Crystal, Space group, Case, Functional, Remark, Result
NiSi, Pnma, "jump of one host Ni atom into a neighboring Ni vacancy, 2.69 Å jump with fractional vector -0.02, -0.5, -0.38", RPBE + a wind-force scattering model, the same calculation in r2SCAN missed its lab check; its sign is often wrong in transition metals, "K (= Z*w·ρ, j ∥ jump direction, negative along the electron flow) -187 μΩ-cm"
gaseous AlMe2(GeH3), -, name: (germyl)dimethylaluminium, ωB97M-V//ωB97X-D3(BJ), -, Al-centred 3p character of the orbital holding the additional electron in the structurally relaxed anion 55 %; Al-centred 3s character of the orbital holding the additional electron in the structurally relaxed anion 15 %; H-centred 1s character of the orbital holding the additional electron in the structurally relaxed anion 10 %; residual weight of the relaxed anion's extra-electron orbital after projecting out the occupied free-atom shells 11 %; rms radius of the anion orbital holding the extra electron after geometry relaxation 2.4 Å
chlorine-passivated Si₀.₅Ge₀.₅(100)-(2×1) surface with a single Cl on every dimer atom, -, "reaction Cl* + Ge2H6 → H* + GeH2(GeH3)Cl, 1.22 nm² supercell", r2SCAN+rVV10, this method missed its lab check on barriers; a lower path may exist; one random arrangement of the alloy, transition-state energy relative to the separated reactants 1.17 eV
"CoCp(CO)2 adsorbed on bare CoSi2(111), ending in a Si-Co-Si trilayer", -, "coverage 0.91 per nm², intact", rev-vdW-DF2, "partly dissociated, with a bond stretched by over 18%", shortest C(adsorbate)-Co(surface) bond length 1.82 Å
reaction Ir(acac)(CO)2* + H* → Ir(CO)2* + Hacac* on Ir(211), -, "Hacac: acetylacetone (enol), acac: acetylacetonate", rev-vdW-DF2, -, length of the breaking Ir-O bond in the transition state 3.53 Å; TS O···H distance (bond formation) 1.31 Å; TS imaginary mode frequency with a frozen slab (absolute value) 1058 cm-1; transition-state net Bader charge of the adsorbate -0.25 e; E_ZPE(TS) − E_ZPE(IS) -0.08 eV
W(110) (clean surface), -, "reaction C3H7Si* → C3H7* + Si* at a full inhibitor layer of trichloro(propyl)silane (bound by Si(nPr)Cl3 → SiC3H7* + 3 Cl*; 1.3 per nm²), 1.48 nm² supercell", r2SCAN+rVV10, -, Si–C separation at the saddle point for the bond that breaks 2.29 Å; minimum possible magnitude of the transition state's imaginary frequency 315 cm-1; ZPE correction to the barrier -0.12 eV
SiGe (F-43m) with Al on 0.926% of the Si sites (2.2×10²⁰ cm⁻³), -, "ordered alloy, periodic array of neutral dopants, at the undoped r2SCAN lattice, no spin-orbit coupling", TASK on r2SCAN geometries, not checked against measurements, Fermi level position below the VBM in a rigid-band model of the undoped host with the same number of holes 0.153 eV; D(EF) for rigid bands of the pure host at matched hole density 2.2e+21 per eV per cm³
As in place of one W atom 5.1 Å below the Si-terminated tetragonal WSi2(112) surface, -, -, rev-vdW-DF2, this method missed its lab check on pure metals, "As-on-W defect formation energy E_f (chemical potentials: gas-phase AsH₃ − 3/2 H₂ for As, elemental solid for W) 3.35 eV"
the hcp Ru(0001) / Mo-terminated A15 Mo3Si(001) junction, -, "listed from the bottom up, matched at 15:4 surface cells, strained by up to 1.1%, each crystal's close-packed rows turned from the last one's by 14°", DFT (r2SCAN), this method missed its lab check; an idealized interface, work of adhesion between the lower Ru and the upper Mo₃Si 5.04 J m⁻²
"aqueous conversion of [Sb(C2H4NO2)(OH)2(H2O)] (roughly square pyramidal, singlet, ligand bound by 1 amine N and 1 carboxyl O) to [Sb(C2H5NO2)(OH)3] (seesaw, singlet, ligand bound by 1 carboxyl O, protonated at amine N)", -, "balanced by liquid water; ligand, in any protonation state: glycinate", LC-ωPBE-D3(BJ)/SMD//B3LYP-D4 with no outer waters, not checked against measurements, standard Gibbs energy difference (products − reactants) at 25 °C -5.8 kJ/mol
L12 Al₃Sc, -, Li atom occupying a Sc lattice site (Li_Sc), RPBE, not checked against measurements, "principal value of the isotropic elastic dipole tensor, P (positive = expansive) -1.4 eV"
"aqueous conversion of [VO2(H3PO4)(H2O)3]⁺ (distorted octahedral, singlet, ligand bound by 1 phosphoryl O, protonated at phosphoryl O ×3) to [VO2(H3PO4)(H2O)2]⁺ (trigonal bipyramidal, singlet, ligand bound by 1 phosphoryl O, protonated at phosphoryl O ×3)", -, "balanced by liquid water; ligand, in any protonation state: phosphate", PBE0-D3(BJ)/SMD//B3LYP-D4 with no outer waters, not checked against measurements, standard Gibbs energy difference (products − reactants) at 25 °C 0.2 kJ/mol
LaAu, Cmcm, "r2SCAN structure, axes a < c < b", r2SCAN + SOC + Boltzmann transport with a constant mean free path, not checked against measurements, "orbital MR (B ⊥ I, Bλ = 100 T nm, three-axis average) 1.3 %; orbital MR (B ⊥ I, Bλ = 1000 T nm, three-axis average) 42 %; ordinary (orbital) longitudinal magnetoresistance averaged over three axes at a field–mean-free-path product of 100 T nm 0.50 %; ordinary (orbital) longitudinal magnetoresistance averaged over three axes at a field–mean-free-path product of 1000 T nm 14 %"
polar Pca2₁ phase of HfO₂ with 12.5 cat.% Y and compensating vacancies on 3.12% of O sites, -, "σ = 0, Hf₂₈Y₄O₆₂ SQS (one configuration), monodomain, direction 1 = longest axis, direction 3 = +P defined from the fluorite structure", r2SCAN+rVV10, not checked against measurements, e33 -0.71 C/m²; e31 -0.09 C/m²; e32 -1.06 C/m²; e15 0.24 C/m²; e24 0.66 C/m²
β-Si₃N₄, -, "Y atom occupying a Si lattice site (Y_Si), in the q = -1 charge state", DFT-PBEsol, its small supercell probably lowers the symmetry, minimum principal value of the onsite force-constant tensor Φii of the yttrium atom 19.7 eV/Å²; intermediate principal value of the onsite force-constant tensor Φii of the yttrium atom 24.4 eV/Å²; on-site spring constant k_max of yttrium in the direction of greatest stiffness 30.3 eV/Å²
amorphous In-Ga-Zn oxide (In:Ga:Zn = 4:1:1), -, "O atom (bonded to 3 In and 1 Zn; 2.68 Å from the defect) at interstitial H (charge -1; as H on metal; nearest metals In at 1.9 Å, Zn at 2.0 Å, In at 2.0 Å, Ga at 3.2 Å and In at 3.5 Å)", LAK on r2SCAN geometries, such values missed their lab check; a learned potential made the glass; usually not the lowest form at this charge, electric quadrupole coupling constant C_Q of the O-17 nucleus 2.53 MHz
HfSiO₄, I4₁/amd, "Y atom occupying a Hf lattice site (Y_Hf), charge -1, atom: Si with 4 O at 1.61 to 1.63 Å, 3.0 Å from the defect", PBEsol ΔSCF on r2SCAN geometries, such values missed their lab check; the frozen core may make Si's shifts 10 to 20% too large, Si 2p core-level shift relative to the perfect crystal -0.45 eV
(2×1)-reconstructed Si(100) with one Cl on every dimer atom after Cl→F exchange of 6.8 per nm², -, 1.18 nm² surface cell, HSE06//r2SCAN+rVV10, r2SCAN+rVV10 missed its lab check on level shifts, highest occupied state of the slab relative to the vacuum level -7.08 eV; conduction band minimum of the slab relative to vacuum -5.41 eV
H-decorated N dangling bond at an Si–N–Si site close to the Si₃N₄-on-Si(001) interface, -, 0.7 Å on the silicon side of interface no. 1, DFT (r2SCAN), one site in one model; a lower structure may be missing; the same calculation in HSE06 missed its lab check, "ΔE_rxn for passivation (ref. molecular H₂, EF at Si midgap, neg. = exothermic) -1.20 eV"
clean (110) surface of RuAl, -, "Si atom (in ClSi; bonded to Cl, and to 2 Ru of the surface) of reacted Si2Cl6 (split into Cl3Si2 (on Ru) and 3 × Cl (on Al and Ru)), θ = 1.00 nm⁻²", r2SCAN ΔSCF on r2SCAN+rVV10 geometries, not checked against measurements; other products may be lower, chemical shift of the silicon 2p3/2 binding energy relative to Si with 3 Cl and one Si as neighbours in Si₂Cl₆ vapour after adding the work function of the surface without adsorbate -4.29 eV; initial-state component of the Si 2p3/2 binding-energy shift with respect to Si bonded to 3 Cl and another Si in the free Si₂Cl₆ molecule (vacuum-referenced by adding the adsorbate-free surface's work function) -1.35 eV; final-state contribution ΔE_final to the Si 2p3/2 BE shift from Si bonded to 3 Cl and Si in gaseous Si₂Cl₆ (vacuum-referenced by adding the adsorbate-free surface's work function) -2.94 eV
Pd₂Be, I4/mmm, "(001)-oriented single crystal, current in the (001) plane at 90° to [100], completely diffuse boundary scattering at the surfaces", r2SCAN + a Boltzmann size-effect model, not checked against measurements; its bulk resistivity comes from a calculation that missed its lab check, "film resistivity ρ at t = 5 nm, T = 295 K 8.37 μΩ-cm; film resistivity ρ at t = 10 nm, T = 295 K 5.85 μΩ-cm; film resistivity ρ at t = 20 nm, T = 295 K 4.41 μΩ-cm"
"MFM capacitor at 0 V (ferroelectric: tetragonal P4mm PbTiO₃ (001), both electrodes: Pd (001))", -, "16 cation planes thick, ending in TiO2 below and PbO above, fcc Pd strained to fit the film, abrupt single-domain model, polarized away from the top interface, at the interface that the polarization points toward", r2SCAN+rVV10, not checked against measurements, interfacial separation (outermost film cations to first electrode plane) 2.05 Å; interface-plane rumpling on the electrode side 0.00 Å; areal charge density σ of the nearer electrode half from Bader analysis -0.68 e/nm²; average net charge on the film's outermost oxygen atoms from Bader analysis -1.18 e; signed distance from the film's outermost cation plane to its outermost oxygen atom (outward positive) -0.19 Å
wz-GaN with a cation-site Fe concentration of 25%, -, "σ = 0, monodomain, single SQS configuration, Ga₃₆Fe₁₂N₄₈", r2SCAN+rVV10, "this method missed its lab check; the gap is narrow, which makes responses unsure; an electronic state is unsure", "d33 3.4 pm/V; d31 -1.7 pm/V; d15 -2.9 pm/V; substrate-clamped piezoelectric response d33,f along c 2.27 pm/V"
SiI₂ adsorbed at the (011) face of IrSi with Si termination (axis convention b < a < c), -, -, optB88-vdW//rev-vdW-DF2, the same calculation in rev-vdW-DF2 missed its lab check, "chemisorption or physisorption energy (negative if bound) -3.27 eV; formation energy relative to HI(g), SiH₄(g) and H₂(g) -3.39 eV"